Simulation summary

Compound; Symmetry; System; Theory; Cell volume per atom [Å³/atom]
CaHfCo5Ni5; Cmm2, no. 35; -3.6% strain applied along the [010] axis; DFT (LDA); 12.1